First-principles data

When an O atom (bonded to 3 Ga; to 3 Ga and 1 Zn without the defect; 2.89 Å from the defect) at an O vacancy (charge 0; the missing O was bonded to 2 Ga and 1 Zn; nearest metals Zn at 1.5 Å, Ga at 1.6 Å, Ga at 2.5 Å, Zn at 3.0 Å and Ga at 3.3 Å) in amorphous Ga-Zn oxide (Ga:Zn = 1:1) is calculated with LAK on r2SCAN geometries (remark: such values missed their lab check; a learned potential made the glass; the sign means little, as η is near 1), the C_Q (e²qQ/h) of ¹⁷O is 3.94 MHz.
When an O atom (bonded to 1 In, 1 Ga and 2 Zn; 3.87 Å from the defect) at interstitial H (charge +1; as a hydroxyl; nearest metals Ga at 2.5 Å, In at 2.6 Å, In at 2.8 Å, In at 3.1 Å and In at 3.3 Å) in amorphous In-Ga-Zn oxide (In:Ga:Zn = 3:2:1) is calculated with DFT (r2SCAN) (remark: such values missed their lab check; a learned potential made the glass), the C_Q (e²qQ/h) of ¹⁷O is -2.45 MHz and the asymmetry parameter η of the electric field gradient tensor is 0.34.
We ran DFT (r2SCAN) on an O atom (bonded to 1 Ga and 2 Zn; 3.96 Å from the defect) at interstitial H (charge -1; as a hydroxyl; nearest metals Zn at 2.2 Å, Zn at 2.4 Å, Zn at 2.4 Å, Zn at 2.5 Å and Zn at 2.6 Å) in amorphous oxide of Ga and Zn in the atomic ratio 1:2 (remark: such values missed their lab check; a learned potential made the glass; metals trap two of the electrons, and in HSE06 such forms are almost never as stable as charge +1; includes a lasting rearrangement of the glass) and found that its C_Q (e²qQ/h) of ¹⁷O is 4.17 MHz and its asymmetry parameter η of the electric field gradient tensor is 0.56.
When an O atom (bonded to 2 In and 2 Zn at 1.99 to 2.19 Å) in amorphous oxide of In and Zn in the atomic ratio 1:2 (quenched, defect-free, sample ID 3) is calculated with r2SCAN with semicore states (remark: such values missed their lab check; a learned potential made the glass), the C_Q (e²qQ/h) of ¹⁷O is -2.82 MHz.
When an O atom (bonded to 4 Zn; 3.96 Å from the defect) at interstitial H (charge -1; as a hydroxyl; nearest metals Ga at 2.4 Å, Zn at 2.6 Å, Zn at 2.7 Å, Zn at 2.8 Å and Zn at 2.8 Å) in amorphous oxide of Ga and Zn in the atomic ratio 1:5 is calculated with LAK on r2SCAN geometries (remark: such values missed their lab check; a learned potential made the glass; metals trap two of the electrons, and in HSE06 such forms are almost never as stable as charge +1; includes a lasting rearrangement of the glass), the C_Q (e²qQ/h) of ¹⁷O is 1.74 MHz.
We ran HSE06 on r2SCAN geometries on an O atom (bonded to 1 In and 2 Ga; 2.32 Å from the defect) at an O vacancy with one H 3.6 Å away (charge -1; as H on metal; the missing O was bonded to 1 In and 2 Ga; the metals nearest to the vacant site are In at 1.5 Å, Ga at 1.7 Å, In at 2.5 Å, Ga at 3.0 Å and Ga at 3.3 Å) in amorphous In-Ga oxide (In:Ga = 1:2) (remark: such values missed their lab check; a learned potential made the glass; metals trap two of the electrons, and in HSE06 such forms are almost never as stable as charge +1) and found that its C_Q (e²qQ/h) of ¹⁷O is 3.99 MHz.
We ran HSE06 on r2SCAN geometries on an O atom (bonded to 3 Ga and 1 Zn; 2.51 Å from the defect) at interstitial H (charge -1; as H on metal; nearest metals Ga at 1.6 Å, Zn at 2.2 Å, Zn at 2.8 Å, Ga at 2.9 Å and Ga at 3.0 Å) in amorphous oxide of Ga and Zn in the atomic ratio 5:1 (remark: such values missed their lab check; a learned potential made the glass; usually not the lowest form at this charge) and found that its C_Q (e²qQ/h) of ¹⁷O is 2.15 MHz.
When an O atom (bonded to 3 In and 1 Zn; 3.49 Å from the defect) at interstitial H (charge +1; as a hydroxyl; nearest metals Zn at 2.4 Å, Zn at 2.6 Å, In at 2.7 Å, In at 2.9 Å and In at 2.9 Å) in amorphous oxide of In and Zn in the atomic ratio 2:1 is calculated with DFT (r2SCAN) (remark: such values missed their lab check; a learned potential made the glass), the C_Q (e²qQ/h) of ¹⁷O is 1.22 MHz and the asymmetry parameter η of the electric field gradient tensor is 0.87.
We ran DFT (r2SCAN) on an O atom (bonded to 3 Ga; 2.07 Å from the defect) at interstitial H (charge +1; as a hydroxyl; nearest metals Ga at 2.3 Å, Ga at 2.5 Å, Ga at 2.5 Å, Ga at 2.7 Å and Ga at 3.2 Å) in amorphous oxide of In and Ga in the atomic ratio 1:5 (remark: such values missed their lab check; a learned potential made the glass; the sign means little, as η is near 1) and found that its C_Q (e²qQ/h) of ¹⁷O is -4.05 MHz and its asymmetry parameter η of the electric field gradient tensor is 0.99.
We ran DFT (r2SCAN) on an O atom (bonded to 4 In; 3.01 Å from the defect) at an O vacancy with one H 3.3 Å away (charge -1; as H on metal; the missing O was bonded to 3 In; the metals nearest to the vacant site are In at 1.4 Å, In at 1.9 Å, In at 2.3 Å, In at 3.1 Å and In at 3.8 Å) in am-In₂O₃ (remark: such values missed their lab check; a learned potential made the glass; metals trap two of the electrons, and in HSE06 such forms are almost never as stable as charge +1) and found that its C_Q (e²qQ/h) of ¹⁷O is -1.05 MHz and its asymmetry parameter η of the electric field gradient tensor is 0.50.
We ran LAK on r2SCAN geometries on an O atom (bonded to 2 In and 2 Zn at 1.92 to 2.27 Å) (the higher in coupling of 2 such) in amorphous oxide of In and Zn in the atomic ratio 1:1 (quenched, defect-free, sample ID 7) (remark: such values missed their lab check; a learned potential made the glass) and found that its C_Q (e²qQ/h) of ¹⁷O is 1.94 MHz.
When an O atom (bonded to 3 In and 1 Zn; 2.85 Å from the defect) at an O vacancy holding one H (charge -1; as H on metal; the missing O was bonded to 4 In; nearest metals In at 1.9 Å, In at 1.9 Å, In at 2.2 Å, In at 2.7 Å and In at 3.9 Å) in amorphous In-Ga-Zn-O (In:Ga:Zn = 4:1:1) is calculated with LAK on r2SCAN geometries (remark: such values missed their lab check; a learned potential made the glass; it may ionize in a larger cell; metals trap two of the electrons, and in HSE06 such forms are almost never as stable as charge +1), the C_Q (e²qQ/h) of ¹⁷O is 2.51 MHz.
We ran DFT (r2SCAN) on an O atom (bonded to 2 In, 1 Ga and 1 Zn; 2.53 Å from the defect) at interstitial H (charge +1; as a hydroxyl; nearest metals In at 2.5 Å, In at 2.6 Å, Ga at 2.6 Å, Zn at 2.7 Å and In at 2.7 Å) in amorphous In-Ga-Zn-O (In:Ga:Zn = 2:1:3) (remark: such values missed their lab check; a learned potential made the glass) and found that its C_Q (e²qQ/h) of ¹⁷O is 2.42 MHz and its asymmetry parameter η of the electric field gradient tensor is 0.89.
We ran LAK on r2SCAN geometries on an O atom (bonded to 2 Ga; 2.65 Å from the defect) at interstitial H (charge -1; as H on metal; nearest metals Ga at 1.6 Å, In at 2.0 Å, Zn at 3.0 Å, Ga at 3.1 Å and In at 3.5 Å) in amorphous In-Ga-Zn-O (In:Ga:Zn = 2:3:1) (remark: such values missed their lab check; a learned potential made the glass; usually not the lowest form at this charge; includes a lasting rearrangement of the glass; the sign means little, as η is near 1) and found that its C_Q (e²qQ/h) of ¹⁷O is 4.38 MHz.
When an O atom (neighbours In at 2.09 Å (which has 5 O), In at 2.21 Å (5 O), In at 2.25 Å (5 O), In at 2.29 Å (6 O); 2.47 Å from the defect) at an O vacancy with one H 3.4 Å away (charge -1; as H on metal; the missing O was bonded to 3 In and 1 Zn; the metals nearest to the vacant site are In at 1.7 Å, In at 2.0 Å, In at 2.4 Å, In at 2.5 Å and Zn at 3.7 Å) in amorphous oxide of In and Zn in the atomic ratio 5:1 is calculated with DFT (r2SCAN) (remark: such values missed their lab check; a learned potential made the glass; the structure isn't a minimum in HSE06; it may ionize in a larger cell; metals trap two of the electrons, and in HSE06 such forms are almost never as stable as charge +1; the sign means little, as η is near 1), the C_Q (e²qQ/h) of ¹⁷O is -0.80 MHz and the asymmetry parameter η of the electric field gradient tensor is 0.72.
We ran r2SCAN with semicore states on an O atom (bonded to 3 Ga at 1.86 to 2.02 Å) (the higher in coupling of 2 such) in am-Ga₂O₃ (quenched, defect-free, sample ID 6) (remark: such values missed their lab check; a learned potential made the glass) and found that its C_Q (e²qQ/h) of ¹⁷O is 5.93 MHz.
When an O atom (bonded to 3 Ga; 3.49 Å from the defect) at an O vacancy (charge +2; the missing O was bonded to 3 Ga; nearest metals Ga at 2.4 Å, Ga at 2.7 Å, Ga at 2.9 Å, Ga at 3.3 Å and Ga at 3.5 Å) in amorphous In-Ga-Zn-O (In:Ga:Zn = 1:4:1) is calculated with DFT (r2SCAN) (remark: such values missed their lab check; a learned potential made the glass), the C_Q (e²qQ/h) of ¹⁷O is 6.28 MHz and the asymmetry parameter η of the electric field gradient tensor is 0.25.
When an O atom (bonded to 1 Ga and 2 Zn; 2.87 Å from the defect) at an O vacancy (charge 0; the missing O was bonded to 2 Ga and 2 Zn; nearest metals Ga at 1.6 Å, Ga at 1.8 Å, Zn at 2.5 Å, Zn at 2.6 Å and Zn at 2.8 Å) in amorphous Ga-Zn oxide (Ga:Zn = 2:1) is calculated with LAK on r2SCAN geometries (remark: such values missed their lab check; a learned potential made the glass), the C_Q (e²qQ/h) of ¹⁷O is 5.08 MHz.
When an O atom (bonded to 1 In, 1 Ga and 1 Zn; 3.55 Å from the defect) at an O vacancy holding one H (charge +1; as H on metal; the missing O was bonded to 1 In, 1 Ga and 2 Zn; nearest metals Ga at 1.8 Å, Zn at 2.2 Å, In at 2.5 Å, Zn at 2.9 Å and Ga at 3.2 Å) in amorphous In-Ga-Zn-O (In:Ga:Zn = 1:1:2) is calculated with LAK on r2SCAN geometries (remark: such values missed their lab check; a learned potential made the glass), the C_Q (e²qQ/h) of ¹⁷O is 4.33 MHz.
When an O atom (bonded to 2 Ga and 1 Zn at 1.83 to 1.94 Å) in amorphous In-Ga-Zn-O (In:Ga:Zn = 1:2:1) (quenched, defect-free, sample ID 6) is calculated with r2SCAN with semicore states (remark: such values missed their lab check; a learned potential made the glass), the C_Q (e²qQ/h) of ¹⁷O is 4.07 MHz.
When an O atom (bonded to 1 Ga and 2 Zn at 1.80 to 1.96 Å) in amorphous In-Ga-Zn-O (In:Ga:Zn = 2:1:2) (quenched, defect-free, sample ID 6) is calculated with LAK on r2SCAN geometries (remark: such values missed their lab check; a learned potential made the glass), the C_Q (e²qQ/h) of ¹⁷O is 3.77 MHz.
When an O atom (bonded to 3 In and 1 Zn; 2.70 Å from the defect) at an O vacancy with one H 2.7 Å away (charge -1; as H on metal; the missing O was bonded to 1 In and 3 Zn; the metals nearest to the vacant site are In at 1.4 Å, Zn at 2.2 Å, Zn at 2.4 Å, Zn at 3.0 Å and In at 3.2 Å) in am-InGaZnO₄ is calculated with LAK on r2SCAN geometries (remark: such values missed their lab check; a learned potential made the glass; metals trap two of the electrons, and in HSE06 such forms are almost never as stable as charge +1; includes a lasting rearrangement of the glass), the C_Q (e²qQ/h) of ¹⁷O is 2.48 MHz.
We ran HSE06 on r2SCAN geometries on an O atom (bonded to 3 In; 2.93 Å from the defect) at an O vacancy with one H 2.1 Å away (charge -1; as H on metal; the missing O was bonded to 3 In and 1 Zn; the metals nearest to the vacant site are In at 1.6 Å, In at 1.8 Å, Zn at 2.4 Å, In at 2.8 Å and In at 3.5 Å) in amorphous In-Ga-Zn oxide (In:Ga:Zn = 10:1:1) (remark: such values missed their lab check; a learned potential made the glass; it may ionize in a larger cell; metals trap two of the electrons, and in HSE06 such forms are almost never as stable as charge +1; the sign means little, as η is near 1) and found that its C_Q (e²qQ/h) of ¹⁷O is 3.35 MHz.
We ran LAK on r2SCAN geometries on an O atom (bonded to 3 In at 2.07 to 2.08 Å) in amorphous In-Ga-Zn-O (In:Ga:Zn = 3:1:1) (quenched, defect-free, sample ID 7) (remark: such values missed their lab check; a learned potential made the glass) and found that its C_Q (e²qQ/h) of ¹⁷O is 5.13 MHz.